Within RPBE//r2SCAN+rVV10, the reaction O-HfCl3* + H2O2 → O-HfCl2(OOH)* + HCl (co-reactant's ligand exchange; following O-H* + HfCl4 → O-HfCl3* + HCl; the grafted Hf is bonded to one O and one OH of the surface) on α-cristobalite SiO2(101) surface with a single-silanol density of 4.9 nm⁻² (surface cell area 1.63 nm²) (remark: r2SCAN+rVV10 missed its lab check on barriers) is found to have a barrier height referenced to the adsorbed state of 0.66 eV, a TS energy vs. separated reactants of 0.42 eV, an activation energy of the reverse reaction starting from the adsorbed products of 0.09 eV and an energetic span of the reaction path, desorption included (largest rise from any state to a later one) of 0.66 eV.